copper(II) chromate, ultrathin sheet / RPBE / density of states within about 0.2 eV of the Fermi level 0.417 states/eV per atom / spin polarisation near the Fermi level 44.81 %
LaSb3O8 [No. 8] / TPSS (remark: doubtful: it includes the strain energy of another functional's geometry) / energy of formation -1.9 eV/atom
TiSiC2 [P63mc], at 4 GPa / WC / theoretical band gap 1.0 eV
ordered Al0.5In0.5N [No. 10], P2/m configuration, 56% heteroatomic pairs / PBE0@PBE / theoretical smallest direct gap 3.750 eV; vs experimental value: Al0.5In0.5N (alloy, wurtzite, P63mc): optical gap = 2.56 eV (film, sputtered on sapphire, degenerate n-type 10^20-10^21 cm-3, Burstein-Moss shifted)
AgCu4As3S4 [No. 6], -1.5% (001) biaxial strain / PBE / density of states within about 0.4 eV of the Fermi level 0.321 states/eV per atom / energy relative to the unstrained cell 2.551 meV/atom / mean in-plane stress, positive in tension -1.316 GPa
germanium dioxide [No. 56], +3% (001) biaxial strain / r2SCAN / mean electron mass 0.38 m_e
Cu3In [No. 164], pressure: 6 GPa / LDA / change in volume -4.274 %
ordered ZrS1.25Se0.75 [No. 6] / LDA / density of states within about 0.4 eV of the Fermi level 0.255 states/eV per atom